Simulation summary

[r²SCAN] Bi at the Σ17 (530)[001] symmetric tilt grain boundary in bcc Mo, one solute atom per 0.87 nm² (remark: only its sign was checked against measurements): free-surface minus interface segregation energy per solute atom (Rice-Wang, negative = embrittling), with the most stable site on either fracture surface = -3.41 eV, Δ(2γ_int), solute at its most stable site on either fracture surface = -0.63 J/m2
[GGA-PBEsol] solute Mg atom at the [1-10] symmetric tilt CSL boundary Σ19(331) in FCC Cu, 1 solute atom per 1.11 nm² (remark: only its sign in r2SCAN was checked against measurements): free-surface minus interface segregation energy per solute atom (Rice-Wang, negative = embrittling), with the most stable site on either fracture surface = -0.46 eV